First-principles data

tetragonal Fe3AlSi2(1 1 0) surface (space group #123), 5.8 Å thick film | PBEsol | vacuum work function 4.95 eV
tetragonal TlInF3 (space group #139) | HSE06 | cell volume per atom 19.3 Å3/atom
monoclinic NiAgS4 (space group #13), neutral S-site vacancy (VS) (site 2 of 2), 24-atom simulation cell | r2SCAN | average outward movement of the atoms coordinating the defect site -0.140 angstrom | maximum host-atom displacement 1.568 angstrom
tetragonal Ba4InO(0 0 1) surface (space group #88), 4.5 Å thick film | vdW-DF (remark: doubtful: it includes the strain energy of another functional's geometry) | surface energy 0.58 J/m²